Within PET-OMat-S (machine-learned potential), the K_Ba defect in BaRhIrSn2 (No. 119) (1-in-5 replacement) is found to have a substitution energy of 1.3 eV.
The S_P defect (site 1 of 2) in Al3P2Sb (No. 156) (1-in-18 replacement) was studied in LDA (remark: doubtful: it includes the strain energy of another functional's geometry), where its substitution energy equals -0.1 eV.
Within r2SCAN+rVV10, the Cl_Se defect (site 3 of 4) in GeSb4Se7 (No. 164) (1-in-28 replacement) is found to have a substitution energy of 0.0 eV.
Cu substituting for Ag in TaCo4Ag (F-43m) (1 in 4) was studied in PET-OMat-S (machine-learned potential), where its substitution energy equals -0.4 eV.
Within PET-MAD-S 1.6 (machine-learned potential), the B_C defect in Hf2TlC MAX phase (1-in-8 replacement) is found to have a substitution energy of 1.1 eV.
Be substituting for Ni in Ni3Si (Pm-3m) (1 in 24) was studied in PBEsol, where its substitution energy equals -0.2 eV.
Within r2SCAN+SOC, the Sb_Si defect in Ir2Si (No. 62) (1-in-8 replacement) (remark: doubtful: it includes the strain energy of another functional's geometry) is found to have a substitution energy of 2.7 eV.
Within vdW-DF2, the Cd_Zn defect in PdZnF6 (No. 148) (1-in-4 replacement) is found to have a substitution energy of 0.6 eV.
Within HSE06, the Cd_Te defect (site 3 of 3) in alpha-As2Te3 (No. 12) (1-in-18 replacement) (remark: doubtful: it includes the strain energy of another functional's geometry) is found to have a substitution energy of 0.6 eV.
Within GAM, the Ge_As defect in ordered InP0.75As0.25 (No. 24) (1-in-4 replacement) (remark: doubtful: it includes the strain energy of another functional's geometry) is found to have a substitution energy of 1.5 eV.
Within MS0, the Ge_C defect (site 1 of 2) in shortite Na2Ca2C3O9 (1-in-6 replacement) (remark: doubtful: it includes the strain energy of another functional's geometry) is found to have a substitution energy of 1.3 eV.
Pt substituting for Li (site 3 of 3) in beta-Li3TaO4 (C2/c) (1 in 12) was studied in PBEsol, where its substitution energy equals 6.6 eV.
The Ce_Ti defect in rutile TiO2 (No. 136) (1-in-8 replacement) was studied in r²SCAN, where its substitution energy equals 0.2 eV.
Within MACE-MPA-0 (machine-learned potential), the Co_Ni defect in NiAl7 (No. 225) (1-in-4 replacement) is found to have a substitution energy of 0.1 eV.
Bi substituting for Sn in SnTe2 (P63mc) (1 in 8) was studied in r2SCAN+SOC (remark: doubtful: it includes the strain energy of another functional's geometry), where its substitution energy equals 0.5 eV.
The In_Ir defect in IrNi3 (No. 123) (1-in-8 replacement) was studied in r²SCAN, where its substitution energy equals -0.1 eV.
Within PBEsol, the Bi_Pb defect (7-fold site) in Pb3Zr2TiO9 (No. 8) (1-in-9 replacement) is found to have a substitution energy of 1.5 eV.
W substituting for Ti (site 1 of 3) in HfTi3C2As2 (P3m1) (1 in 12) was studied in r²SCAN, where its substitution energy equals 1.3 eV.
Within PET-OMat-S+D3(BJ) (machine-learned potential), Re substituting for Mg (4-fold site) in Mg2SiO4 (Cmc21) (1 in 12) is found to have a substitution energy of 8.8 eV.
Within r²SCAN, the Cd_Hg defect (site 4 of 4) in ordered HgS0.25Te0.75 (No. 160) (1-in-16 replacement) is found to have a substitution energy of -0.8 eV.
Within PBEsol, the Sn_Zn defect in Ag3Zn2Al6 (No. 166) (1-in-8 replacement) (remark: doubtful) is found to have a substitution energy of 0.5 eV.
Within PBEsol, the Lu_Sn defect in ilmenite CdSnO3 (No. 148) (1-in-8 replacement) is found to have a substitution energy of -2.3 eV.
Within PBEsol, Hg substituting for Mg in MgCdZn2Se4 (Pmm2) (1 in 4) is found to have a substitution energy of 2.0 eV.
The P_Se defect (site 2 of 5) in Ga4Al4Te3Se5 (No. 156) (1-in-20 replacement) was studied in r2SCAN+D3(BJ), where its substitution energy equals 1.6 eV.